Relaxed structures from a DFT study of C on N's site next to C on Si's site in Si3N4 (P63/m)

They can include metastable forms and reference structures, such as a clean host or a free molecule. Learned potentials proposed many of the starting structures, and made any amorphous part.

A periodic cell (C2N95Si71, charge -3), relaxed in DD-r2SCAN (24.8% exact exchange):
168
Lattice="0 -13.1054 0 11.3496 -6.5527 0 -3.7832 6.5527 11.5686" pbc="T T T"
N 8.644 -15.32 0.708
Si 5.394 -14.651 0.748
Si 9.98 -14.269 0.726
N 5.147 -12.921 0.674
N 8.92 -11.16 0.731
N 1.374 -11.122 0.711
Si 7.33 -10.47 0.742
Si -0.209 -10.431 0.726
N 7.547 -8.757 0.733
N 0.027 -8.725 0.734
N 4.796 -8.721 0.729
Si 9.134 -8.087 0.701
Si 1.603 -8.049 0.735
Si 6.189 -7.695 0.746
N 8.983 -6.366 0.724
N 1.435 -6.327 0.734
N 5.128 -4.628 0.726
Si 3.582 -3.871 0.735
N 0.992 -2.165 0.702
N 3.766 -2.176 0.695
Si 2.4 -1.154 0.712
N 6.23 -15.187 2.012
N 2.307 -13.293 2.15
N 9.957 -8.569 2.143
Si 0.195 -2.672 2.146
N 10.364 -17.503 2.173
Si 7.728 -15.762 2.159
N 9.95 -13.316 2.171
Si 5.121 -12.06 2.161
Si 2.202 -11.575 2.16
Si 9.76 -11.604 2.173
N 6.529 -10.994 2.186
N 3.788 -10.93 2.157
Si 4.012 -9.226 2.185
N 2.432 -8.507 2.175
N 6.169 -6.741 2.176
Si 1.404 -5.373 2.18
Si 8.962 -5.422 2.177
Si 5.993 -5.001 2.195
N -0.001 -4.379 2.166
N 7.604 -4.401 2.183
N 2.767 -4.307 2.199
N 8.578 -15.273 3.622
Si 9.954 -14.266 3.617
N 1.399 -11.106 3.612
N 8.923 -11.145 3.616
Si -0.187 -10.436 3.614
Si 7.33 -10.439 3.616
N 0.006 -8.726 3.616
N 4.807 -8.704 3.623
N 7.547 -8.732 3.605
Si 1.59 -8.054 3.613
Si 9.143 -8.112 3.598
N 9.082 -6.405 3.593
N 1.419 -6.338 3.609
N 5.136 -4.575 3.612
Si 3.623 -3.786 3.642
N 0.969 -2.159 3.603
Si 2.331 -1.104 3.613
C 5.063 -13.043 3.686
Si 6.19 -7.63 3.664
N 3.757 -2.053 3.676
C 4.684 -1.111 4.268
Si 9.048 -5.49 5.048
N 7.744 -4.474 5.016
Si 5.179 -11.941 5.108
Si 2.203 -11.568 5.076
N 3.783 -10.898 5.091
N 6.554 -10.892 5.08
Si 4.006 -9.197 5.069
N 2.423 -8.494 5.056
N -1.393 -6.754 5.06
N 6.187 -6.673 5.072
Si 1.392 -5.389 5.052
Si -1.593 -5.044 5.06
Si 6.038 -4.63 5.115
N -0.005 -4.379 5.054
N 2.757 -4.356 5.057
Si 7.834 -2.767 5.072
Si 0.188 -2.674 5.058
N -1.396 -2.007 5.062
N 2.25 -0.182 5.081
N -0.936 2.129 5.063
N 6.204 -2.711 5.34
Si 5.231 -1.54 6.113
N 8.616 -15.274 6.503
N 5.244 -12.902 6.525
N 1.391 -11.107 6.532
N 8.925 -11.14 6.507
Si -0.193 -10.436 6.517
Si 7.351 -10.414 6.52
N 0.015 -8.727 6.501
N 4.804 -8.695 6.513
N 7.559 -8.714 6.527
Si 1.596 -8.055 6.499
Si 9.147 -8.086 6.519
Si -1.37 -7.705 6.504
Si 6.19 -7.633 6.475
N 9.051 -6.377 6.525
N 1.404 -6.338 6.498
Si 3.541 -3.906 6.538
N 0.954 -2.163 6.514
N 3.684 -2.212 6.536
Si 2.355 -1.156 6.512
N 5.055 -4.695 6.573
N 2.422 -8.509 7.94
N -1.407 -6.756 7.948
N -0.02 -4.375 7.949
N 7.543 -4.367 7.925
Si 7.682 -2.624 7.896
N 6.142 -1.936 7.91
Si -2.421 1.163 7.941
Si 5.184 -11.986 7.957
N 3.803 -10.93 7.962
N 6.557 -10.926 7.967
Si 4.006 -9.216 7.953
N 6.189 -6.763 7.977
Si 1.354 -5.407 7.952
Si 5.956 -5.052 7.963
Si -1.6 -5.046 7.95
N 2.727 -4.387 7.985
Si 0.19 -2.672 7.964
N -1.387 -1.988 7.975
N 2.349 -0.203 7.961
Si 2.214 1.518 7.968
N -1.011 2.166 7.954
Si 5.364 -1.516 9.333
Si 7.352 -10.442 9.41
N -0.013 -8.735 9.379
N 4.8 -8.726 9.405
N 7.569 -8.738 9.426
Si 1.578 -8.066 9.385
Si -1.403 -7.716 9.386
Si 6.19 -7.708 9.405
N 1.371 -6.351 9.382
N -2.423 -4.594 9.398
N 5.128 -4.616 9.422
Si 3.561 -3.89 9.411
N 1.003 -2.167 9.403
N 3.768 -2.187 9.413
Si -2.205 -1.503 9.41
Si 2.406 -1.153 9.404
N -2.379 0.215 9.399
N 5.174 0.208 9.416
N 1.367 1.962 9.409
Si -0.212 2.664 9.402
N -2.8 4.383 9.37
N 2.409 -8.505 10.795
N -1.431 -6.76 10.832
Si 1.359 -5.418 10.835
Si -1.59 -5.044 10.84
N -0.01 -4.367 10.831
N 7.557 -4.371 10.844
Si 7.751 -2.656 10.815
N 6.171 -1.975 10.823
Si -2.407 1.161 10.847
Si 5.149 -11.96 10.855
N 3.775 -10.924 10.859
N 6.555 -10.947 10.854
Si 3.978 -9.207 10.864
N 6.177 -6.762 10.854
Si 5.973 -5.049 10.853
N 2.753 -4.396 10.853
Si 0.21 -2.663 10.853
N -1.36 -1.943 10.852
N 2.377 -0.212 10.853
Si 2.192 1.509 10.863
N -1.016 2.174 10.85

A periodic cell (C2N95Si71, net moment 1 μB), relaxed in r2SCAN:
168
Lattice="0 -13.173 0 11.4081 -6.5865 0 -3.8027 6.5865 11.6245" pbc="T T T"
N 8.621 -15.359 0.729
Si 5.408 -14.679 0.74
Si 10.016 -14.328 0.731
N 1.382 -11.202 0.722
N 8.982 -11.199 0.731
Si -0.21 -10.506 0.713
N -0.013 -8.786 0.718
N 4.819 -8.765 0.732
Si 1.577 -8.108 0.721
Si 9.215 -8.098 0.727
Si 6.219 -7.742 0.741
N 1.4 -6.382 0.728
N 9.021 -6.378 0.709
N 5.173 -4.626 0.735
Si 3.592 -3.908 0.733
N 1.033 -2.194 0.722
N 3.814 -2.187 0.729
Si 2.425 -1.157 0.725
N 5.266 -12.941 0.762
Si 7.415 -10.489 0.816
N 7.616 -8.77 0.797
N 10.394 -17.603 2.171
Si 7.815 -15.867 2.181
N 6.233 -15.16 2.184
N 2.393 -13.383 2.177
N 9.977 -13.377 2.186
Si 5.246 -11.997 2.23
Si 2.232 -11.656 2.174
Si 9.763 -11.647 2.201
N 3.833 -10.983 2.178
Si 3.99 -9.262 2.178
N 2.402 -8.572 2.171
N 10.068 -8.549 2.164
N 6.188 -6.808 2.195
Si 8.987 -5.452 2.177
Si 1.361 -5.438 2.186
Si 6.007 -5.082 2.19
N -0.032 -4.404 2.205
N 2.766 -4.41 2.182
N 7.603 -4.411 2.183
Si 0.225 -2.691 2.177
N 6.692 -10.994 2.348
N 8.623 -15.371 3.632
Si 5.395 -14.712 3.634
Si 10.014 -14.337 3.631
N 5.211 -12.992 3.632
N 1.395 -11.199 3.629
N 8.842 -11.191 3.632
C 7.429 -10.555 3.632
Si -0.203 -10.511 3.624
C 7.578 -9.015 3.632
N -0.011 -8.79 3.628
N 4.733 -8.731 3.634
Si 9.224 -8.159 3.628
Si 1.581 -8.115 3.635
Si 6.173 -7.795 3.635
N 1.406 -6.389 3.639
N 9.002 -6.422 3.626
N 5.164 -4.626 3.637
Si 3.578 -3.92 3.641
N 1.033 -2.193 3.632
N 3.801 -2.206 3.636
Si 2.425 -1.159 3.632
N 6.692 -10.995 4.916
Si 5.246 -11.998 5.034
Si 2.233 -11.657 5.084
N 3.834 -10.984 5.083
Si 3.99 -9.262 5.089
N 2.403 -8.571 5.098
N -1.431 -6.79 5.075
N 6.187 -6.808 5.074
Si 8.985 -5.452 5.074
Si 1.362 -5.437 5.093
Si -1.645 -5.06 5.062
Si 6.006 -5.082 5.084
N -0.031 -4.404 5.064
N 2.766 -4.408 5.102
N 7.602 -4.411 5.082
Si 0.225 -2.691 5.086
Si 7.815 -2.694 5.084
N -1.34 -1.963 5.094
N 6.232 -1.987 5.083
N 2.394 -0.21 5.086
N -1.015 2.155 5.075
Si 7.415 -10.489 6.449
N 8.621 -15.358 6.535
N 5.267 -12.942 6.502
N 1.384 -11.202 6.535
N 8.983 -11.198 6.532
Si -0.209 -10.506 6.53
N -0.012 -8.785 6.535
N 4.819 -8.766 6.535
N 7.615 -8.771 6.468
Si 1.578 -8.107 6.548
Si 9.214 -8.099 6.529
Si -1.391 -7.742 6.53
Si 6.218 -7.742 6.528
N 9.017 -6.381 6.54
N 5.171 -4.626 6.54
N 1.033 -2.193 6.541
N 3.814 -2.186 6.547
Si 5.408 -1.506 6.528
Si 2.425 -1.157 6.54
N 1.403 -6.379 6.553
Si 3.59 -3.907 6.554
N 6.595 -10.972 7.926
Si 5.199 -12.003 7.962
N 3.806 -10.977 7.986
Si 4.011 -9.26 7.991
N 2.425 -8.553 7.999
N -1.414 -6.793 7.985
N 6.196 -6.797 7.987
Si 1.387 -5.427 8.008
Si -1.59 -5.068 7.981
Si 6.008 -5.07 7.995
N 0.001 -4.392 7.991
N 2.787 -4.4 8.02
N 7.601 -4.393 7.994
Si 0.214 -2.677 7.993
Si 7.814 -2.676 7.989
N -1.372 -1.969 7.988
N 6.231 -1.965 7.987
N 2.398 -0.207 7.994
Si -2.421 1.158 7.99
Si 2.214 1.519 7.992
N -1.014 2.174 7.989
Si 7.397 -10.494 9.405
N 0.003 -8.778 9.444
N 4.821 -8.764 9.445
N 7.607 -8.777 9.419
Si -1.382 -7.742 9.44
Si 6.222 -7.742 9.443
N -2.428 -4.618 9.432
N 1.018 -2.174 9.448
Si -2.209 -1.515 9.439
Si 5.4 -1.509 9.439
N -2.392 0.209 9.445
N 5.226 0.218 9.42
N 1.377 1.966 9.447
Si -0.207 2.676 9.444
N -2.783 4.408 9.441
Si 1.594 -8.098 9.455
N 1.423 -6.369 9.469
N 5.175 -4.62 9.455
Si 3.595 -3.905 9.485
N 3.808 -2.188 9.471
Si 2.422 -1.154 9.451
Si 5.189 -12.013 10.881
N 3.802 -10.979 10.895
N 6.593 -10.995 10.87
Si 4.011 -9.262 10.899
N 2.43 -8.552 10.906
N -1.407 -6.793 10.895
N 6.19 -6.795 10.9
Si 1.396 -5.416 10.927
Si -1.591 -5.067 10.89
Si 6.014 -5.069 10.905
N 0.001 -4.391 10.899
N 7.605 -4.392 10.903
Si 0.208 -2.673 10.9
Si 7.819 -2.677 10.896
N -1.379 -1.969 10.895
N 6.234 -1.966 10.893
N 2.398 -0.21 10.908
Si -2.419 1.157 10.901
Si 2.21 1.517 10.905
N -1.016 2.179 10.9
N 2.79 -4.383 10.963
